First-principles data

tetragonal Zr3SiO8 (space group I-42m, no. 121) by derived from the study of a defect (r2SCAN, against HSE06's band edges), and from the study of self-trapping (r2SCAN, with the carrier's self-interaction removed) => energy change on substituting a proton for a hole -1.18 eV
monoclinic ordered Li4Ba1.5Sr1.5Si2N6 (space group P2, no. 3) by r2SCAN+rVV10 => cell volume per atom 12.6 Å³/atom
α-BeO by r2SCAN => mass density 3.03 g cm⁻³, energy above the convex hull of competing phases -2964 meV atom⁻¹, cohesive energy Ec 6.30 eV per atom; vs experiment: density = 3.02 g/cm³ (theoretical density), cohesive energy = 6.12 eV per atom (heats of formation)
monoclinic Y7ScO12 (space group C2/c, no. 15) by HSE06 => cell volume per atom 14.4 Å³/atom
tetragonal Ba5Ni2Bi (space group I4/mcm, no. 140) by r2SCAN => calculated bandgap 0.00 eV
cubic Na3Dy4Cu24ZnO32 (space group I23, no. 197) by r2SCAN+U => mass density 6.90 g cm⁻³, energy above the convex hull of competing phases 41 meV atom⁻¹, N(EF) 0.11 per eV per atom
rhombohedral ordered Hg0.2Cd0.8S (space group R3m, no. 160), (11-20) facet by r2SCAN (remark: on (11−20), next to Cd and S) => r2SCAN activation energy for dissociation of adsorbed H2 1.08 eV, activation barrier Ea for dissociative adsorption of H2(g) calculated with the r2SCAN functional 1.01 eV, r2SCAN energy of H2 fragments coadsorbed on neighboring sites 0.66 eV, TS energy for H2 bond scission calculated with the r2SCAN meta-GGA 1.01 eV
tetragonal Hf2Ta2C3N (space group P4/mmm, no. 123) by r2SCAN => formation energy per atom -1.09 eV per atom
tetragonal NaWO3 (space group P4/mbm, no. 127), (310) facet by r2SCAN => specific surface energy 1.34 J m-2
cubic ordered Zr0.75Ti0.25C (space group Pm-3m, no. 221) by r2SCAN => magnetic moment 0.00 Bohr magnetons per atom
rhombohedral TiNbO3 (space group R-3, no. 148) by r2SCAN (remark: the magnetic order is undecided) => maximum atomic magnetic moment μ_max 0.23 μ_B, saturation magnetic polarisation Js 0.00 T, spin polarization ratio at the Fermi energy (absolute value) 0.00 %, ferromagnetic stabilization energy relative to the lowest competing magnetic order -1 meV per magnetic atom
rhombohedral ordered Sn0.5Ge0.5Te (space group R3m, no. 160) by r2SCAN+rVV10 => mass density 6.28 g cm⁻³, energy above the convex hull of competing phases 28 meV atom⁻¹, cohesive energy Ec 3.28 eV per atom
orthorhombic GaAl2P3 (space group Cmc2_1, no. 36) by r2SCAN+rVV10 => mass density 2.95 g cm⁻³, energy above the convex hull of competing phases 10 meV atom⁻¹, cohesive energy Ec 4.18 eV per atom
rhombohedral Bi2Sb2Te3 (space group R-3m, no. 166) by r2SCAN+rVV10 => mass density 7.42 g cm⁻³, cohesive energy Ec 2.70 eV per atom, N(EF) 0.035 per eV per atom
tetragonal BaWS4 (space group I4_1/a, no. 88) by r2SCAN => mass density 4.31 g cm⁻³, energy above the convex hull of competing phases 65 meV atom⁻¹, cohesive energy Ec 4.86 eV per atom
tetragonal RhPt2Hg2Ga2 (space group I4/mmm, no. 139), (001) facet by PBEsol => work function 4.62 eV
rhombohedral Ti3Nb2B4C4 (space group R-3m, no. 166) by PBEsol => cell volume per atom 9.5 Å³/atom
cubic Zn3W3O8 (space group P2_13, no. 198) by HSE06 => calculated bandgap 2.23 eV
TlHgGe2O7 (space group Imma) by r2SCAN => magnetic moment 0.09 Bohr magnetons per atom
In2GaAs3 (space group P3m1) by r2SCAN => bulk modulus K 61 GPa
triclinic BaLu2Hf4S12 (space group P-1, no. 2) by r2SCAN => clamped-ion permittivity ε∞ computed with the r2SCAN functional 5.95
rhombohedral BaSnN2 (space group R-3m, no. 166) by HSE06 => calculated bandgap 1.79 eV
rhombohedral CdTi4(AsO4)6 (space group R-3, no. 148) by DD-r2SCANH with spin-orbit coupling => energy by which the lowest direct gap exceeds the band gap with the DD-r2SCANH functional 0.00 eV
B2 PdZn (space group Pm-3m) by r2SCAN => magnetic moment 0.00 Bohr magnetons per atom
orthorhombic ZnGeO3 (space group Pnma, no. 62) by HSE06 with spin-orbit coupling where it matters, at 300 K => electron density-of-states effective mass (HSE06) 0.27 m_e
MgZnBe2Te4 (space group Pc) by r2SCAN => G 26 GPa, Young's modulus of elasticity 68 GPa
NaAcN2H2 (space group C2/m) by r2SCAN => cell volume per atom 13.5 Å³/atom
FePt2Cd (space group P4/mmm) by r2SCAN => bulk modulus K 180 GPa
TiSn3O5 (space group Pmc21) by r2SCAN => calculated smallest direct band-gap energy Eg,dir 1.82 eV
ScAg2In (space group Fm-3m), (331) surface by r2SCAN => specific surface energy 1.23 J m-2
Rb3Sc3Te2Se4 (space group P-3m1) by r2SCAN+rVV10 => cell volume per atom 29.3 Å³/atom
C14 W2Co3Si, (11-22) facet by r2SCAN => specific surface energy 2.90 J m-2